Task: estimate the HISS result for a (100)-oriented Ru5Nb2Ta surface (Pbam, no. 55) (10.8 Å film) (remark: doubtful: it includes the strain energy of another functional's geometry).
Answer: surface formation energy 3.37 J/m^2

Task: estimate the DFT-LDA result for the (100) surface of PdAu3In2 (C2/m) (17.8 Å film) (remark: doubtful: it includes the strain energy of another functional's geometry).
Answer: surface formation energy 1.52 J/m^2

Q: What does DFT (PBEsol) give for the (100) surface of BeHgZn3Te5 (Imm2) (8.5 Å film)?
A: The surface formation energy is 0.31 J/m^2.

Q: What does HSE12 give for a (0001)-oriented Rh3V surface (P63/mmc, no. 194) (6.4 Å film) (remark: doubtful: it includes the strain energy of another functional's geometry)?
A: The surface formation energy is 2.60 J/m^2.

Task: estimate the HSEsol result for a (100)-oriented calcium hexafluorotitanate surface (C2/m, no. 12) (4.1 Å film) (remark: doubtful: it includes the strain energy of another functional's geometry).
Answer: surface formation energy 0.37 J/m^2

Q: What does HSE12s give for a (100)-oriented Fe2Na2OSe2 surface (I4/mmm, no. 139) (8.0 Å film) (remark: doubtful: it includes the strain energy of another functional's geometry)?
A: The surface formation energy is 0.72 J/m^2.

Task: estimate the DFT (PBEsol) result for the (0001) surface of Mg3BN3 (P63/m) (11.2 Å film).
Answer: surface formation energy 0.78 J/m^2

Task: estimate the r2SCAN meta-GGA result for a (10-10)-oriented VLaN2 surface (P3121, no. 152) (16.0 Å film) (remark: doubtful: it includes the strain energy of another functional's geometry).
Answer: surface formation energy 1.37 J/m^2